Calculated properties

the reaction WO(C6H6)* → W(C6H6)* + O* on W(110) by harmonic transition-state theory on rev-vdW-DF2 (remark: this method missed its lab check on barriers; an adsorbate's ring lies on the surface, and has nearly left its metal; the barrier may be far too high, as the path may not begin at the reactant's lowest pose) => decadic logarithm of the forward rate coefficient in s⁻¹ at 200 °C 1.9, decadic logarithm of the forward rate coefficient in s⁻¹ at 300 °C 3.9, decadic logarithm of the forward rate coefficient in s⁻¹ at 400 °C 5.3, log10 of the reverse rate coefficient in s⁻¹ per surface site at 300 °C, for unit coverages of the reacting species 4.1
α-quartz SiO2(10-10) with 7.6 vicinal silanols per nm², after adsorbing 6.1 HCl per nm², surface area of 1.31 nm² per cell by r2SCAN+rVV10 (remark: from a provisional projection) => mean H-Cl ICOHP for added H bonded to 1 Cl -7.44 eV, mean BO(H–Cl) by ICOBI, added H bonded to 1 Cl 0.82
SiO₂ film on (11̄00)-oriented 4H-SiC, C atom (bonded to 4 Si at 1.86 to 1.95 Å; 3.1 Å from the defect's centre; 3.7 Å into the 4H-SiC from the interface) at a C vacancy (charge +2; 5.6 Å into the 4H-SiC from the interface) in a stack by r2SCAN ΔSCF on HSE06 geometries (remark: atoms' shifts narrowly missed their lab check; one small model of the interface) => ΔBE (C 1s, same atom, with defect minus without) 0.88 eV
diamond(110) that is otherwise H-covered, reaction BH2* → BH* + H* (decomposition of an adsorbed fragment; the group's H moves to a surface C atom that is bonded to its site) at two bonded surface atoms (C-BH2 and bare C), in-plane supercell area of 1.07 nm² by HSE06-D3(BJ)//r2SCAN+rVV10 (remark: its k-points omit Γ, so the gap may be too wide; the surface rearranged as it relaxed) => calculated electronic gap of the thin slab model with its surface states prior to the reaction step 2.51 eV, slab HOMO energy vs. vacuum before reaction -4.21 eV, slab LUMO energy relative to vacuum before the reaction step -1.70 eV
loss of one H atom from adsorbed HCOOH to the Mo(110) surface, leaving HCOO* and H*, at a N(CH₃)₂ precoverage of 4.5 per nm², in-plane cell area 1.12 nm² by r2SCAN+rVV10//rev-vdW-DF2 (remark: the same calculation in rev-vdW-DF2 missed its lab check on clean surfaces' barriers; the layer rearranges into a higher form than its reference, and a lower one may exist; the barrier may be too high, as the path starts above the reactants' lowest state) => activation energy (E_a) relative to the adsorbed reactant state 0.52 eV
β-Si₃N₄(0001) covered with NH₂ (6.0 nm⁻²) and NH (6.0 nm⁻²), band of the bend of CH bonded to two C and Ru (mixed with the C-C stretch of CH2 bonded to two C; the 4th highest in wavenumber of 7 such; one mode per cell) at the reacting site after the step Ru(chd)(CO)3 → Ru(chd)(CO)2* + CO (chd = 1,3-cyclohexadiene), in-plane cell area of 1.5 nm² by rev-vdW-DF2 (remark: such values missed their lab check in r2SCAN+rVV10; the product may have lower forms) => ν̃_harm 1059 cm⁻¹
amorphous oxide with a metal composition of In:Ga:Zn = 1:4:1, O atom (bonded to 1 Ga and 2 Zn; to 2 Ga and 2 Zn without the defect; 2.79 Å from the defect) at interstitial H (charge -1; as a hydroxyl; nearest metals Ga at 2.3 Å, Ga at 2.5 Å, Ga at 2.5 Å, Ga at 2.9 Å and In at 3.3 Å) by r²SCAN (remark: such values missed their lab check; a learned potential made the glass; metals trap two of the electrons, and in HSE06 such forms are almost never as stable as charge +1; includes a lasting rearrangement of the glass) => C_Q (e²qQ/h) of ¹⁷O 4.89 MHz, quadrupolar asymmetry 0.71
[Mn(H₂PO₄)(OH)(H₂O)₄]⁺ in aqueous solution, octahedral, quintet, ligand bound by 1 phosphoryl O, protonated at phosphoryl O ×2; ligand, in any protonation state: phosphate by ωB97M-V/SMD//B3LYP-D4 with no outer waters => Wiberg bond order from manganese to the ligand's phosphoryl O 0.38, Mn–hydroxido Wiberg BO 0.73, smallest Mn–O(water) Wiberg bond index (WBI) 0.15, largest Wiberg index between manganese and any aqua ligand 0.27
gaseous CoF(CO)3, name: tricarbonylfluorocobalt by CCSD(T)//ωB97X-D3(BJ) (remark: not checked against measurements; a ground state's spin is unsure) => ionisation energy (vertical) 8.87 eV, vertical electron affinity 0.98 eV
amorphous InGaO_x (In/Ga = 1/1), In atom (bonded to 5 O at 2.10 to 2.15 Å), defect-free quenched configuration #6 by HSE06 on r2SCAN geometries (remark: such values missed their lab check, which had only other elements; a learned potential made the glass) => ¹¹⁵In quadrupolar coupling constant C_Q 205 MHz
bare anatase TiO2(101), band of the Mo-O stretch of O bonded to Mo and Ti (one mode per cell) at the reacting site before the step MoO2Cl* → MoO2* + Cl* (earlier: MoO2Cl2 dissociates at its bond to Cl), 1.2 nm² cell by PBEsol (remark: such values missed their lab check in r2SCAN+rVV10) => ν̃_harm 865 cm⁻¹
Ge-O bond-breaking step in wet etching of GeO₂ (modeled by the Ge(OGeH₃)₂(OH)-OGeH₃ cluster) by liquid water, in pure water, 3 extra waters treated explicitly, associative pathway other than the most favorable one found by PBE0-D3(BJ)/SMD//B3LYP-D4 (remark: this method missed its lab check) => Δ‡G at 25 °C (greatest increase from the reactants or any preceding local minimum) 62.3 kJ/mol